a (1 1 0)-oriented CaY₄Rh₅ surface in P4/mmm (slab thickness = 7.2 Å) was studied in PBEsol, where its work function Φ equals 3.77 eV. a (112̄0)-oriented In₄P₃As surface in R3m (slab thickness = 6.3 Å) was studied in r2SCAN, where its surface formation energy equals 0.72 J/m². A sheet of TaMoS3Te in P2/m (3 layers) was studied in r²SCAN+rVV10, where its cleaving energy equals 0.44 J/m². Within PBEsol, a (1 1 0)-oriented La₃Cu surface in P4/mmm (slab thickness = 10.3 Å) is found to have a surface formation energy of 0.84 J/m². Cs₃InBr₄ in I4/mmm was studied in r²SCAN-L, where its E_f equals -1.72 eV per atom. Within TM, La_Zr⁰ in LaZrTaN₃ in P2₁/m (vs. pure elements, 24 atoms/cell) (remark: doubtful: it includes the strain energy of another functional's geometry) is found to have a formation enthalpy of 1.89 eV. Within HSE06, the (001) surface of IrPt in I41/amd (3.9 Å film) is found to have a work function Φ of 5.92 eV. a (0 1 0)-oriented SbGaS₂Te surface in Cc (slab thickness = 18.6 Å) was studied in LDA, where its electron affinity χ equals 4.44 eV. Hf_Y in YRhH₆ in R3̄m (on 1 of 8 sublattice sites) was studied in r2SCAN, where its energy of substitution equals 3.14 eV. V_Ca⁰ (6-fold site) in Ca₃Zn in Cmcm (periodic cell with 24 atoms) was studied in r2SCAN, where its average outward displacement of the defect's nearest neighbors equals -0.087 Å and its maximum atomic displacement in the host lattice equals 0.146 Å. P_Te (site 1 of 4) in MgBeCd₂Te₄ in P1 (on 1 of 16 sublattice sites) was studied in r²SCAN+D3(BJ), where its energy of substitution equals 1.63 eV. Within HSE12, the (100) surface of Na3GaI4 in I4/mmm (16.0 Å film) (remark: doubtful: it includes the strain energy of another functional's geometry) is found to have a surface formation energy of 0.09 J/m². Within r²SCAN+rVV10, V_Cr⁰ in 2H-CrS₂ (supercell of 24 atoms, under chromium-rich conditions) (remark: doubtful: the cells may be in different spin or electronic states, so their differences needn't come from the stated change) is found to have a formation enthalpy of 4.53 eV. Within HSE06, Ge_N in La₅NO₂S₄ in P1̄ (on 1 of 4 sublattice sites) is found to have an a-axis lattice constant of 4.153 Å, a cell parameter along the b axis of 8.223 Å, a unit-cell edge length c of 16.67 Å, a mean dopant-site bond length (CN = 4) of 2.769 Å and a volume change per atom of 2.544 %. Within vdW-DF, a neutral Al vacancy in Zr6RhAl2 in P-62m (27-atom cell) is found to have a near-Fermi-level density of states (DOS, window half-width ≈ 0.4 eV) of 1.127 states/eV per atom. Within HSE06, KIrS₂ in P3̄m1 is found to have a volume per atom of 20.2 Å³/atom. Within r²SCAN+rVV10, Cd_Tl in Na₂AgTlCl₆ in R3 (on 1 of 4 sublattice sites) (remark: doubtful) is found to have a net spin magnetisation per cell of 0.192 μ_B and a maximum atom-resolved spin moment of 0.028 μ_B. Oᵢ⁰ in BaCuGa₃ in I4mm (vs. pure elements, 25 atoms/cell) was studied in MACE-MPA-0 (machine-learned potential), where its formation enthalpy equals -2.77 eV. Within TM, V_Ir⁰ in TiIr₂Cu in P4/mmm (periodic cell with 32 atoms) is found to have a near-Fermi-level density of states (DOS, window half-width ≈ 0.4 eV) of 0.700 states/eV per atom. Within r2SCAN, Hg₆TeS₅ in P1 is found to have a harmonic average of the effective mass of holes over crystal directions of 0.837 m_0. RbAlBiH in P3m1 was studied in HSE06, where its calculated band gap equals 1.22 eV. a (0 1 0)-oriented NiIn₂ surface in Fddd (slab thickness = 11.7 Å) was studied in HSE06, where its calculated band gap equals 0.00 eV. Within PBEsol, a (112̄0)-oriented CdZnSe₂ surface in R3m (slab thickness = 10.3 Å) is found to have a surface formation energy of 0.32 J/m². Within LDA, a neutral H interstitial in CaB2SnO6 in R-3 (40-atom cell) is found to have a net spin magnetisation per cell of 1 μ_B and a maximum atom-resolved spin moment of 0.386 μ_B.